w-Al<sub>0.75</sub>Sc<sub>0.25</sub>N with 6.25% O on the anion sublattice and 2.08% compensating vacancies on the cation sublattice, (0001) thin film under +3% biaxial strain, one quasirandom Al<sub>35</sub>Sc<sub>12</sub>N<sub>45</sub>O<sub>3</sub> supercell by HSE06 on r²SCAN+rVV10 geometries (remark: this method missed its lab check) => calculated VBM–CBM gap (counting any defect levels) 4.32 eV
CaZn<sub>2</sub>Al<sub>2</sub> (No. 139), single-crystalline, specularity parameter p = 0, average over crystal orientations by RPBE + a Boltzmann size-effect model (remark: not checked against measurements; its bulk resistivity comes from a calculation that missed its lab check) => electrical resistivity as a 5 nm thin film at 295 K 21.2 μΩ·cm, electrical resistivity as a 10 nm thin film at 295 K 15.7 μΩ·cm, electrical resistivity as a 20 nm thin film at 295 K 12.7 μΩ·cm, electrical resistivity as a 50 nm thin film at 295 K 10.9 μΩ·cm
MoO<sub>2</sub>F(ads) → MoO<sub>2</sub>(ads) + F(ads) on the Mo(321) surface by RPBE//rev-vdW-DF2 (remark: this method puts whole depositions too far uphill) => Δ<sub>r</sub>E for separately adsorbed species -0.96 eV
self-trapped-hole peroxide state (q = +2) in a-In-Ga-Zn-O with In:Ga:Zn = 1:1:2, on atoms within a few Å of an O site at the top of the valence band, originally bonded to Zn at 1.93 Å, Zn at 1.97 Å, Zn at 1.98 Å, Zn at 2.04 Å, Fermi level at the conduction band minimum, against the perfect film by HSE06 (remark: a learned potential made the glass; not checked against measurements, and a related check on crystals missed; one site in one model) => defect formation energy, q = +2 3.47 eV
monoclinic ZrO<sub>2</sub>, P substituting for Zr (PZr) by r2SCAN => nearest-neighbour distance d<sub>NN</sub> of P (neighbour: O), charge +1 1.54 Å, off-center displacement of P (charge state +1) 0.67 Å, nearest-neighbour distance d<sub>NN</sub> of P (neighbour: O), charge -1 1.64 Å, off-center displacement of P (charge state -1) 0.59 Å
TiSi<sub>2</sub> (No. 63), vacancy on the Ti sublattice (VTi) by r2SCAN (remark: not checked against measurements; a lower path may exist) => ΔV<sub>m</sub> (b axis) 22.1 Å^3, Vineyard attempt frequency along b 160 THz, unstable-mode frequency (magnitude) at the saddle point for diffusion along the b axis 4.1 THz
adsorbed F atom on Rh(111) by r²SCAN+rVV10//rev-vdW-DF2 (remark: the same calculation in rev-vdW-DF2 missed its lab check; the slab's lower magnetic state isn't used) => adsorption energy (negative values indicate binding) -3.75 eV, formation energy with HF(g) and H<sub>2</sub>(g) as reference states -0.08 eV
P21/c-phase Hf<sub>0.5</sub>Zr<sub>0.5</sub>O<sub>2</sub> with an uncompensated oxygen-vacancy concentration of 3.12% of oxygen sites, in-plane lattice fixed to the polar phase's (111) plane at +2% biaxial strain, most stable orientation of this phase, one Hf<sub>16</sub>Zr<sub>16</sub>O<sub>62</sub> special quasirandom structure by HSE06 on r²SCAN+rVV10 geometries (remark: not checked against measurements) => calculated VBM–CBM gap (counting any defect levels) 1.91 eV
an adlayer of EtCp on Si-terminated NiSi2(111), 1.15 nm² cell by rev-vdW-DF2 => electron work function at a surface coverage of 0.9 nm⁻² 4.17 eV, adsorbate Bader charge, averaged over the adlayer, at 0.9 adsorbates/nm² -1.53 e, electron work function at a surface coverage of 1.7 nm⁻² 4.03 eV, adsorbate Bader charge, averaged over the adlayer, at 1.7 adsorbates/nm² -1.56 e, electron work function at a surface coverage of 2.6 nm⁻² 4.06 eV, adsorbate Bader charge, averaged over the adlayer, at 2.6 adsorbates/nm² -0.90 e
reaction Ni(tmeda)Cl2(g) + 4 SiH3Cl(g) → NiSi(s) + tmeda(g) + 3 SiCl2(g) + 6 H2(g), tmeda: tetramethylethylenediamine by ωB97M(2) with measured sublimation enthalpies and rev-vdW-DF2's formation energy of the solid (remark: the same calculation in ωB97M-V missed its lab check) => enthalpy change of the reaction at 298 K 3.13 eV
SiO<sub>2</sub>/Si(001) (model 3), Si atom (bonded to 1 F at 1.58 Å and 3 O at 1.60 to 1.62 Å; bonded to the added F; 3.6 Å into the amorphous SiO2 from the interface) at a Si dangling bond (backed by three O) with added F (charge 0; 3.9 Å into the amorphous SiO2 from the interface) in a stack by PBEsol ΔSCF on HSE06 geometries (remark: atoms' shifts narrowly missed their lab check; one small model of the interface; the frozen core made Si's shifts 12% too large in test molecules; includes this model's interface dipole) => Si 2p BE shift (zero at the mean line inside defect-free Si) 4.22 eV, initial-state term of the Si 2p XPS chemical shift, measured from the mean peak position within the Si layer of the defect-free model 1.74 eV, final-state component of the Si 2p CLS (vs. defect-free Si interior average) 2.48 eV
clean (100) surface of TiN, reaction Ru(tmm)(CO)3 → Ru(tmm)(CO)2* + CO* (Ru(tmm)(CO)3 = tricarbonyl(trimethylenemethane)ruthenium) at a full inhibitor layer of hexanethiol (bound by HexSH → C6H13S* + ½ H2; 5.6 per nm²), 1.78 nm² supercell, gas pressure 10 Pa by transition-state theory on optB88-vdW//r²SCAN+rVV10 (remark: not checked against measurements; from a constrained structure, not a true saddle; its electronic state is in doubt; other bonds change too; with estimated vibrations) => log10 of the surface reaction rate constant relative to the adsorbed state, k in s⁻¹, T = 250 °C -58.4